First-principles data

We ran r2SCAN+rVV10 on tetragonal AlGeI4Br2 (I-42m) and found that its field gradient Vzz at I is 91.96 10²¹ V/m², its asymmetry η of the gradient at I is 0.04 and its frequency of ¹²⁷I's highest NQR line is 458.8 MHz.